InGa2AlSb4 in #111, under biaxial strain of +1% in the (001) plane | HSE06 | calculated band gap: 0.62 eV
LiGaSSe in I212121, -3% biaxial strain in the (010) plane | HSE06 | calculated band gap: 3.72 eV